{"formula": "La2Ru2Ga3", "sg": "P-1", "xc": "DFT (r2SCAN)", "real part of the dielectric function at 633 nm": 0.83, "Im(ε) at 633 nm": 22}
{"formula": "TlIn₂AlF₆", "sg": "P1̄", "xc": "DFT (r2SCAN)", "avg. Bader vol. (Tl) [Å³]": 30.1, "avg. Bader vol. (In) [Å³]": 26.2, "avg. Bader vol. (Al) [Å³]": 3.0, "avg. Bader vol. (F) [Å³]": 13.9}
{"formula": "Pd₂Pt₃Cu", "sg": "C2/c", "xc": "DFT (r2SCAN)", "main component V_zz of the EFG tensor at Pd [×10²¹ V/m²]": 1.42, "quadrupole asymmetry parameter for palladium": 0.65, "Pd quadrupolar coupling constant C_Q (absolute value) [MHz]": 22.7, "highest Pd NQR frequency [MHz]": 6.36, "main component V_zz of the EFG tensor at Cu [×10²¹ V/m²]": 0.52, "quadrupole asymmetry parameter for copper": 0.88}
{"formula": "CuZn₅", "sg": "P6̄2m", "xc": "DFT (r2SCAN)", "shear modulus G [GPa]": 62.2, "Young's modulus [GPa]": 157, "Poisson's coefficient ν": 0.26, "crystal density [g/cm^3]": 8.06, "incompressibility K [GPa]": 108, "universal anisotropy": 0.10}